Within G0W0 from r2SCAN + r2SCAN relaxation energies, the point defect Mo_{In} in bixbyite In2O3 in Ia-3, cubic (Wyckoff position 24d, coordinated by 6 O at an average distance of 2.19 Å) (remark: a lower state may be missing; less sure for a partly filled d or f shell; the host's gap may be too narrow; not converged with the cell's size; not checked against measurements) is found to have a (+3/+2) charge transition level above the VBM of 1.71 eV.
Within r2SCAN+rVV10, an unsupported 6-cation-layer (001) slab cleaved from ferroelectric o-ZrO2 (Pca21) (polar axis along c, under +3% biaxial strain, clean surfaces labeled by the as-cut polarization) (remark: not checked against measurements; the film left that phase as it relaxed, and what it became depends on the search) is found to have a distance between cation planes 1 and 2, counting from the positively polarised side of 2.202 Å, a distance between cation planes 2 and 3, counting from the positively polarised side of 2.795 Å, a distance between cation planes 3 and 4, counting from the positively polarised side of 2.247 Å, a distance between cation planes 4 and 5, counting from the positively polarised side of 2.795 Å and a distance between cation planes 5 and 6, counting from the positively polarised side of 2.203 Å.
the gas-phase reaction AsH2(OiPr) → AsH + iPrOH was studied in PBE0-D3(BJ) (remark: not checked against measurements), where its 298 K reaction enthalpy equals 130.8 kJ/mol and its ΔS_rxn at 298 K and 1 bar equals 153 J/(mol K).
the gas-phase dissociation ZnCl2(C2H4)⁺ (in loosely held pieces) → ZnCl(C2H4)⁺ + Cl was studied in ωB97M-V//ωB97X-D3(BJ) (remark: not checked against measurements; DFT may falsely share the charge between the ion's pieces), where its dissociation energy at 0 K equals 1.19 eV.
Within PBE0-D3(BJ)//ωB97X-D3(BJ), gaseous RuOCl2 (name: dichlorooxoruthenium) (remark: a ground state's spin is unsure) is found to have a singlet-to-triplet electronic energy change of 0.05 eV.
Within rev-vdW-DF2, the reaction NH3* → NH2* + H* on Mo(110) precovered with 10.7 F per nm² (1.12 nm² cell) (remark: this method missed its lab check on clean surfaces' barriers; the layer has a lower arrangement that the search missed; the barrier may be too high, as the path starts above the reactants' lowest state; any barrier to entering the layer is left out) is found to have a saddle-point energy with respect to the gaseous reactant of -0.36 eV.
Randomly distributed N interstitials in Ir-Al compound IrAl in Pm-3m, cubic (6.1 per 100 host sites, initial site from a DFT search) was studied in PBEsol (remark: the interstitials may not be on their most stable site; many interstitials left their starting site; a cell changed shape, which a film might not allow; not fully relaxed), where its d_min(N–N) equals 2.51 Å, its shortest N–Al distance equals 1.79 Å, its shortest N–Ir distance equals 1.95 Å, its d_min(Al–Al) equals 2.76 Å, its shortest Al–Ir distance equals 2.36 Å and its d_min(Ir–Ir) equals 2.71 Å.
the surface reaction SiH3OC(CH3)(CHC(CH3)(O))_ads → acac_ads + SiH3_ads on Rh(211) (acac: acetylacetonate) was studied in r2SCAN+rVV10//rev-vdW-DF2 (remark: not checked against measurements; a lower, chelated state may have been missed; a bond is so stretched that an adsorbate may be little more than its pieces; the slab's lower magnetic state isn't used), where its reaction energy E_rxn, non-interacting separate adsorbates equals -1.94 eV.